compound & system & functional & remark & ¹⁷O C_Q [MHz] \\
\hline
reduced-density amorphous InGaZnO4 (ρ = 5.24 g cm⁻³) & O atom (bonded to 2 Ga and 1 Zn; 3.42 Å from the defect) at an O vacancy (charge 0; the missing O was bonded to 2 Ga and 1 Zn; nearest metals Ga at 1.7 Å, Ga at 1.8 Å, Zn at 1.9 Å, Zn at 2.9 Å and Zn at 3.6 Å) & LAK on r2SCAN geometries & such values missed their lab check; a learned potential made the glass & -3.51 \\